Computed values

Q: What does DFT-HSE06 give for an Au substitutional on Si in 3C-CSi (3C polytype, charge -2, spin 1/2, about Cs symmetry, nucleus: C with 4 Si at 1.87 to 1.90 Å, 6.38 Å from the atom with the most spin, mean of 2 alike)?
A: The A_iso(¹³C) is 14.4 MHz, the dipolar ¹³C hyperfine coupling constant T (A∥ = a_iso + 2T) is 1.85 MHz, the site spin magnetisation (Voronoi-cell integration) is 0.018 electrons, the net s-electron spin within the atom's projector augmented-wave sphere is 0.002 electrons and the l = 1 component of the spin population in the atom's PAW sphere is 0.009 electrons.

Q: What does PBEsol on HSE06 geometries give for a Ge substitutional adjacent to a C self-interstitial in diamond (C) (charge -1, spin 1/2, about Cs symmetry, nucleus: C with 4 C at 1.44 to 1.58 Å, 2.22 Å from the atom with the most spin, mean of 2 alike)?
A: The A_iso(¹³C) is 67.6 MHz, the dipolar ¹³C hyperfine coupling constant T (A∥ = a_iso + 2T) is 5.17 MHz and the site spin magnetisation (Voronoi-cell integration) is 0.040 electrons.